DFT results

HSE06 gives the vacancy-silicon pair (V_O–Si_Al) in α-aluminium oxide (remark: Si_Al–v_O(-3) can rearrange into a lower defect; Si_Al–v_O can rearrange into a lower defect; shallow levels aren't counted) a lowest stable charge state of -3 e. HSE06 gives C on Si's site next to a vacancy of Si in zinc-blende SiGe in F-43m (an ordered alloy) (remark: C_Si–v_Si(-2) can rearrange into a lower defect; C_Si–v_Si can rearrange into a lower defect; shallow levels aren't counted) a lowest stable charge state of -2 e.